Simulation summary

Task: estimate the DFT-PBEsol result for Cu self-diffusion along the Σ9 (111)/(-1-15)[1-10] asymmetric tilt grain boundary in fcc Cu (remark: the same calculation in r2SCAN missed its lab check; may depend on the cell's width).
Answer: activation energy in the easiest direction minus the bulk's -0.95 eV

Task: estimate the RPBE result for Ag self-diffusion along the Σ9 (221)[1-10] symmetric tilt grain boundary in fcc Ag (remark: the same calculation in r2SCAN missed its lab check; may depend on the cell's width).
Answer: activation energy in the easiest direction minus the bulk's -0.60 eV

Task: estimate the DFT-PBEsol result for Rh self-diffusion along the coincidence interface of Rh(111) with O-terminated α-quartz SiO2(0001) (periodic interface cell with 13:4 surface cells, 13.9° between the lattices, SiO2 strain -1.5% × -1.5%) (remark: the same calculation in r2SCAN missed its lab check; an idealized interface; metastable, as the host can rebuild around the defect).
Answer: activation energy in the easiest direction minus the bulk's -1.64 eV

Task: estimate the DFT (r2SCAN) result for Ge diffusion along the Σ7 (321)[-111] symmetric tilt grain boundary in fcc Au (remark: this method missed its lab check; may depend on the cell's width).
Answer: activation energy in the easiest direction minus the bulk's 0.04 eV and activation energy in the easiest direction minus the bulk's, plus the segregation energy -0.55 eV

Q: What does DFT-PBEsol give for Al self-diffusion along the Σ11 (332)[1-10] symmetric tilt grain boundary in fcc Al (remark: the same calculation in r2SCAN missed its lab check; may depend on the cell's width)?
A: The activation energy in the easiest direction minus the bulk's is -0.58 eV.

Q: What does RPBE give for W self-diffusion along the Σ19 (116)[1-10] symmetric tilt grain boundary in bcc W (remark: the same calculation in r2SCAN missed its lab check; may depend on the cell's width)?
A: The activation energy in the easiest direction minus the bulk's is -3.24 eV.

Task: estimate the DFT-PBEsol result for Al self-diffusion along the coherent interface of Al(111) with Ti-terminated TiN(111) (periodic interface cell with 1:1 surface cells, 0° between the lattices, TiN strain -5.6% × -5.6%) (remark: the same calculation in r2SCAN missed its lab check; an idealized interface; may depend on the cell's width; the saddle lies below the minimum in this method, so it's no true barrier).
Answer: activation energy in the easiest direction minus the bulk's 0.00 eV

Task: estimate the RPBE result for Ru self-diffusion along the Σ13 (31-40)[0001] symmetric tilt grain boundary in hcp Ru (remark: the same calculation in r2SCAN missed its lab check; may depend on the cell's width).
Answer: activation energy in the easiest direction minus the bulk's -2.55 eV